Calculated properties

When RhGeS [P2_1/c, monoclinic] is calculated with DFT-r2SCAN, the average distance from the Ge site to its 4 nearest neighbors is 2.469 Å.
We ran DFT-r2SCAN on Ge3Si7 [Cm, monoclinic] and found that its average distance from the Ge site to its 4 nearest neighbors is 2.398 Å.
When GeO2 [C2/m] is calculated with DFT-HSE06, the average distance from the Ge site to its 4 nearest neighbors is 1.734 Å.
When ZnAl2GeN4 [Pm, monoclinic] is calculated with DFT-r2SCAN, the average distance from the Ge site to its 4 nearest neighbors is 1.876 Å.
We ran DFT-r2SCAN on SiGe [Cm, monoclinic] and found that its average distance from the Ge site to its 4 nearest neighbors is 2.418 Å.